Relaxed structures from a DFT study of amorphous Ru72W18N10; melt-quenched

They can include metastable forms, forms that only their symmetry keeps from distorting, and reference structures, such as a clean host or a free molecule. Many lattices were held, and may come from another functional. Learned potentials proposed many of the starting structures, and made any amorphous part.

A cell of the glass (14 N, 101 Ru and 25 W atoms), relaxed in PBEsol with its volume free:
140
Lattice="12.3406 0 0 0 12.3406 0 0 0 12.3406" pbc="T T T"
Ru 7.044 9.685 0.034
Ru 9.072 11.267 0.045
W 0.35 2.827 0.213
W 4.496 3.17 0.3
Ru 11.026 7.383 0.328
Ru 10.865 1.047 0.445
Ru 11.808 9.968 0.577
Ru 9.553 3.253 0.702
Ru 4.399 5.86 0.839
W 6.822 5.37 0.889
N 0.878 11.418 0.904
Ru 11.566 4.893 1.305
Ru 8.34 0.923 1.409
Ru 5.725 1.257 1.444
Ru 1.957 4.792 1.388
Ru 9.21 5.853 1.384
W 5.245 11.03 1.359
Ru 2.421 1.918 1.458
Ru 0.98 7.557 1.546
W 9.375 9.1 1.47
Ru 5.037 8.253 1.555
N 3.413 3.591 1.985
Ru 2.656 11.727 2.007
Ru 2.817 9.196 2.11
W 0.229 0.386 2.243
Ru 7.348 7.793 2.216
W 7.431 3.178 2.415
Ru 7.555 10.867 2.449
Ru 10.163 11.565 2.406
N 9.491 3.32 2.727
Ru 5.149 4.275 2.792
Ru 11.043 6.964 2.868
Ru 0.471 3.025 2.955
Ru 3.297 6.701 2.953
Ru 10.464 1.662 3.065
Ru 11.803 9.463 3.08
Ru 0.76 5.672 3.345
N 9.872 8.502 3.323
Ru 7.559 5.602 3.446
Ru 4.474 0.288 3.471
Ru 5.154 9.844 3.627
Ru 6.932 1.017 3.687
Ru 10.592 4.6 3.708
N 4.893 7.816 3.775
N 4.647 2.375 3.907
Ru 1.958 0.957 4.027
W 2.844 3.537 3.962
Ru 1.398 8.061 4.198
W 2.607 10.633 4.332
Ru 11.834 11.631 4.519
Ru 9.072 0.231 4.628
W 9.62 10.019 4.569
Ru 8.806 2.976 4.684
Ru 6.737 7.996 4.68
N 0.727 9.993 4.712
W 5.097 5.825 4.83
Ru 9.32 7.223 4.93
Ru 6.242 3.225 4.99
Ru 7.105 10.823 4.962
Ru 2.443 5.854 5.224
W 11.873 1.793 5.269
Ru 0.347 4.226 5.381
Ru 3.732 8.204 5.397
Ru 11.831 6.706 5.502
W 4.228 1.533 5.682
Ru 4.661 11.34 5.792
Ru 7.429 5.373 5.958
N 0.27 0.154 6.18
Ru 1.926 2.46 6.213
W 10.235 4.374 6.235
W 11.945 9.257 6.183
Ru 6.877 0.788 6.251
N 3.189 10.039 6.271
Ru 4.073 4.085 6.392
Ru 2.255 12.32 6.536
N 9.209 6.089 6.574
N 10.013 9.965 6.565
Ru 9.85 1.683 6.724
Ru 8.141 8.981 6.691
Ru 1.497 7.504 6.972
W 8.833 11.569 7.012
Ru 7.85 3.185 7.127
Ru 6.072 7.206 7.116
Ru 3.734 6.428 7.428
Ru 1.816 4.587 7.529
Ru 10.197 7.602 7.57
Ru 1.614 10.113 7.62
Ru 12.062 2.98 7.721
Ru 6.532 10.93 7.74
Ru 5.505 2.448 7.8
N 6.311 8.995 7.76
Ru 4.283 9.21 7.763
Ru 4.511 0.194 8.028
W 11.976 5.705 7.976
Ru 5.973 4.9 8.107
Ru 12.318 0.125 8.15
W 8.851 5.441 8.451
Ru 10.583 10.26 8.525
Ru 2.44 1.878 8.55
Ru 12.328 8.316 8.737
Ru 9.771 0.499 8.936
Ru 7.115 0.721 9.102
Ru 9.729 3.074 9.122
W 3.767 4.013 9.14
N 10.68 4.86 9.255
Ru 8.671 8.418 9.324
Ru 1.754 6.487 9.431
N 1.115 0.905 9.625
Ru 7.266 3.229 9.604
Ru 7.013 6.6 9.612
Ru 6.195 9.093 9.734
W 2.738 11.854 9.749
W 4.375 6.9 9.752
Ru 2.744 9.027 9.761
Ru 1.035 3.983 9.933
Ru 0.519 10.489 9.976
W 8.275 10.836 9.98
Ru 5.298 11.4 10.048
Ru 11.772 1.871 10.22
Ru 10.595 6.737 10.158
Ru 5.14 1.952 10.336
W 10.956 11.771 10.795
Ru 5.671 4.707 10.87
Ru 10.363 9.23 10.97
Ru 8.917 1.439 11.105
Ru 2.636 2.426 11.144
Ru 11.014 4.276 11.177
Ru 8.514 4.921 11.211
Ru 3.03 5.126 11.231
Ru 0.561 8.231 11.244
Ru 6.745 0.107 11.742
Ru 1.07 0.374 11.718
Ru 0.642 5.786 11.735
Ru 5.864 7.372 11.741
Ru 4.513 9.636 11.675
W 8.464 7.427 11.782
Ru 3.82 0.1 12.024
Ru 7.06 2.839 12.134
Ru 2.986 7.673 12.05
W 2.056 10.176 12.167

A cell of the glass (14 N, 101 Ru and 25 W atoms), relaxed in PBEsol with its volume free:
140
Lattice="12.3314 0 0 0 12.3314 0 0 0 12.3314" pbc="T T T"
Ru 7.273 4.151 0.19
W 2.583 2.364 0.288
Ru 7.25 6.818 0.252
N 1.234 0.857 0.42
Ru 7.099 9.423 0.379
N 4.001 3.804 0.485
W 5.042 5.516 0.529
Ru 0.138 11.527 0.483
W 12.172 2.325 0.663
Ru 10.229 0.527 0.91
Ru 2.422 4.986 0.921
Ru 1.73 9.457 0.909
Ru 4.435 9.728 0.868
W 2.859 11.878 0.855
Ru 11.987 5.038 1.03
Ru 3.385 7.451 0.958
Ru 9.334 5.516 1.308
Ru 11.131 9.257 1.262
Ru 9.631 3.059 1.417
Ru 5.007 0.821 1.696
Ru 8.878 8.128 1.72
Ru 9.015 10.681 1.729
Ru 7.894 0.822 1.816
N 1.771 7.708 2.081
Ru 5.726 7.758 2.081
Ru 6.668 2.955 2.28
W 6.296 10.924 2.335
N 4.236 11.297 2.271
Ru 4.235 3.367 2.391
Ru 6.969 5.558 2.443
Ru 1.248 3.408 2.549
Ru 11.065 6.86 2.755
Ru 2.76 1.343 2.863
Ru 1.402 11.27 2.942
Ru 11.183 11.335 2.917
Ru 0.046 1.188 3.024
W 4.181 5.806 3.149
W 1.166 5.976 3.052
W 0.415 8.922 3.102
Ru 9.846 1.699 3.426
Ru 11.262 4.16 3.393
N 7.193 0.025 3.564
Ru 8.598 4.005 3.626
Ru 2.868 8.063 3.705
Ru 7.546 9.123 3.824
Ru 10.125 9.202 3.834
Ru 4.937 9.355 3.909
W 8.828 6.824 3.956
Ru 8.948 11.685 4.155
Ru 4.891 1.652 4.309
N 2.55 5.137 4.326
Ru 3.75 11.661 4.259
W 5.981 4.248 4.48
Ru 6.173 6.968 4.483
W 7.454 1.726 4.582
Ru 2.876 3.191 4.618
W 1.461 0.455 5.018
Ru 0.338 2.765 5.019
Ru 12.225 10.394 5.133
Ru 0.189 7.655 5.184
Ru 6.327 11.194 5.151
Ru 11.159 0.532 5.364
Ru 10.714 5.677 5.36
W 2.403 9.883 5.475
Ru 9.921 3.057 5.626
Ru 1.02 5.289 5.652
W 3.718 6.15 5.688
Ru 8.073 5.242 5.787
N 3.476 8.149 5.802
Ru 8.659 10.042 5.974
N 8.367 2.039 6.317
Ru 10.301 8.166 6.261
W 5.418 8.865 6.346
Ru 3.372 1.251 6.438
Ru 4.833 3.288 6.431
Ru 7.712 7.742 6.413
Ru 8.487 0.121 6.801
Ru 5.909 0.841 6.762
Ru 5.83 5.812 6.887
Ru 4.225 11.174 6.995
Ru 2.321 3.632 7.082
Ru 1.957 7.489 7.063
Ru 1.058 11.407 7.148
Ru 11.747 3.77 7.163
Ru 10.698 11.096 7.156
Ru 0.886 1.622 7.45
W 7.202 3.192 7.434
Ru 11.93 6.442 7.611
Ru 0.001 9.102 7.585
Ru 10.609 1.421 7.734
N 8.386 4.739 7.745
Ru 6.735 10.8 7.751
W 9.36 6.401 8.033
N 4.336 9.374 8.075
Ru 8.941 9.113 8.321
Ru 2.422 9.699 8.468
Ru 4.789 2.114 8.691
Ru 4.13 4.688 8.686
W 2.943 0.203 8.832
N 12.321 4.636 8.829
N 5.526 6.148 8.758
Ru 4.09 7.471 8.76
N 0.947 0.186 8.856
Ru 1.753 5.393 8.915
W 6.774 7.867 8.92
Ru 9.622 3.681 9.006
Ru 8.591 1.331 9.218
Ru 9.477 11.397 9.353
Ru 12.108 2.748 9.466
Ru 1.115 7.732 9.483
W 12.052 10.984 9.516
Ru 2.441 2.797 9.573
Ru 10.909 8.301 9.608
Ru 4.61 10.604 9.63
Ru 6.308 0.373 9.697
N 8.043 6.524 9.653
Ru 6.983 3.181 9.994
Ru 11.397 5.847 10.056
Ru 7.178 10.209 10.225
Ru 6.192 5.64 10.523
W 10.78 0.827 10.785
Ru 1.035 0.973 10.788
W 4.635 3.497 10.916
Ru 3.389 6.069 10.895
Ru 8.557 8.139 10.896
Ru 2.146 10.899 10.928
Ru 3.96 0.839 11.003
W 8.93 5.386 11.002
Ru 2.947 8.643 10.958
Ru 5.37 8.152 11.139
Ru 1.055 4.284 11.276
Ru 10.819 3.709 11.4
Ru 0.098 9.307 11.353
W 9.927 10.129 11.488
W 8.718 2.26 11.586
Ru 8.154 12.044 11.768
Ru 5.648 11.473 11.894
Ru 1.07 6.836 11.956
Ru 6.283 1.636 12.055
Ru 10.78 7.111 12.246

A cell of the glass (14 N, 101 Ru and 25 W atoms), relaxed in PBEsol with its volume free:
140
Lattice="12.3262 0 0 0 12.3262 0 0 0 12.3262" pbc="T T T"
Ru 5.49 9.068 0.029
W 7.978 11.783 0.049
N 5.979 11.887 0.114
Ru 8.038 2.055 0.433
Ru 9.43 6.63 0.362
Ru 4.951 5.113 0.483
N 7.286 9.888 0.731
Ru 0.22 9.353 0.826
Ru 0.949 1.783 0.986
Ru 2.811 3.648 1.018
Ru 1.811 11.417 1.035
W 4.384 11.21 1.142
Ru 10.584 2.306 1.225
W 5.413 2.834 1.191
Ru 0.339 4.336 1.192
Ru 2.122 6.145 1.221
Ru 3.045 8.883 1.286
Ru 7.521 5.232 1.362
N 9.527 11.272 1.368
W 11.475 12.06 1.527
W 11.837 6.899 1.67
W 7.432 8.07 1.708
Ru 10.094 9.171 1.749
Ru 6.349 0.588 1.876
Ru 4.932 7.148 1.888
Ru 3.376 1.185 1.966
Ru 10.189 4.722 2.108
W 9.016 0.638 2.516
Ru 7.848 10.568 2.626
Ru 5.399 9.554 2.736
Ru 7.535 2.888 2.823
Ru 9.25 6.862 2.973
Ru 5.809 4.852 3.096
Ru 1.535 7.907 3.082
Ru 1.249 0.373 3.17
Ru 11.949 2.962 3.242
W 3.328 5.361 3.232
W 0.02 10.326 3.275
Ru 2.631 10.38 3.335
N 10.286 1.884 3.451
Ru 2.125 3.082 3.479
Ru 0.579 5.456 3.616
Ru 5.019 2.408 3.652
Ru 4.766 12.017 3.686
N 10.543 9.565 3.789
Ru 6.784 7.201 3.942
Ru 11.4 7.752 4.11
Ru 8.371 4.816 4.167
Ru 4.046 8.085 4.215
Ru 11.246 0.313 4.256
Ru 6.967 0.89 4.394
W 8.866 8.973 4.682
Ru 6.607 10.495 4.821
Ru 9.104 11.488 4.768
Ru 3.161 1.155 4.891
Ru 10.888 4.49 4.945
Ru 9.121 2.25 4.987
Ru 4.964 5.96 5.233
Ru 0.72 1.792 5.308
Ru 2.325 6.418 5.41
W 1.503 8.875 5.396
Ru 1.247 11.542 5.432
Ru 6.457 3.644 5.488
W 3.541 3.74 5.515
Ru 9.552 6.626 5.58
W 3.824 10.54 5.594
Ru 11.411 10.169 5.784
Ru 1.109 4.183 6.143
Ru 5.962 8.273 6.108
Ru 5.451 0.087 6.241
N 7.683 9.458 6.304
Ru 7.198 6.068 6.372
W 12.072 6.37 6.372
N 12.171 8.394 6.433
N 10.008 1.247 6.55
Ru 8.912 4.247 6.628
Ru 7.926 0.185 6.653
W 11.184 2.856 6.857
Ru 11.625 0.145 6.974
N 3.815 6.243 6.964
Ru 2.981 0.12 7.122
Ru 4.683 2.229 7.067
W 3.518 8.185 7.174
N 4.799 9.712 7.163
Ru 9.469 10.625 7.368
Ru 7.345 2.469 7.535
Ru 5.17 4.856 7.475
Ru 8.642 8.077 7.576
Ru 1.465 2.02 7.745
W 6.613 10.459 7.741
Ru 1.049 10.326 7.755
Ru 2.026 5.977 7.926
Ru 10.155 6.017 8.139
W 11.544 8.682 8.354
Ru 9.491 1.141 8.453
Ru 6.33 7.129 8.492
Ru 0.164 4.228 8.621
W 3.052 3.688 8.693
Ru 7.47 4.853 8.749
Ru 3.755 10.63 8.682
Ru 6.274 0.464 8.819
Ru 5.628 3.074 9.247
Ru 2.075 8.44 9.238
Ru 11.82 1.643 9.26
W 9.838 3.608 9.33
Ru 11.008 11.422 9.273
W 1.51 12.168 9.275
Ru 3.86 1.07 9.403
Ru 0.147 6.706 9.46
N 3.024 5.5 9.618
Ru 9.485 9.337 9.583
N 11.077 5.17 9.699
Ru 4.616 8.256 9.859
Ru 6.915 9.209 9.857
Ru 8.338 11.582 9.865
Ru 4.97 5.566 10.049
Ru 8.516 6.993 9.999
Ru 7.85 2.016 10.151
N 8.539 4.987 10.434
Ru 0.387 9.931 10.528
Ru 1.644 2.453 10.571
Ru 5.216 11.057 10.671
W 1.901 4.994 11.148
Ru 9.957 0.968 11.151
Ru 4.09 3.156 11.202
N 1.786 11.469 11.227
W 2.952 9.846 11.257
Ru 0.071 0.347 11.406
Ru 5.747 1.193 11.39
Ru 11.665 2.958 11.432
Ru 6.832 4.169 11.36
W 10.979 8.233 11.371
Ru 11.594 5.584 11.59
Ru 1.246 7.613 11.603
W 3.01 0.744 11.78
Ru 6.693 6.823 11.769
Ru 3.763 7.087 11.807
Ru 8.51 8.898 11.839
Ru 10.48 10.772 11.867
Ru 9.372 4.145 12.051
